DFT results

compound  system  functional  remark  base-10 logarithm of the limiting high-pressure rate constant k∞ in cm³ molecule⁻¹ s⁻¹ at 100 °C  base-10 logarithm of the limiting high-pressure rate constant k∞ in cm³ molecule⁻¹ s⁻¹ at 200 °C  base-10 logarithm of the limiting high-pressure rate constant k∞ in cm³ molecule⁻¹ s⁻¹ at 300 °C  base-10 logarithm of the limiting high-pressure rate constant k∞ in cm³ molecule⁻¹ s⁻¹ at 400 °C
the gas-phase reaction Si(CH3)2(N(CH3)2)2 + SiH3OH → Si(CH3)2(OSiH3)(N(CH3)2) + HN(CH3)2  second reactant: a molecular model of a lone silanol, in its smallest model; surface modeled: silica  transition-state theory with Eckart tunneling on ωB97M-V//ωB97X-D3(BJ)  not checked against measurements; part of the path wasn't followed, so the barrier may be higher  -22.2  -20.8  -19.9  -19.3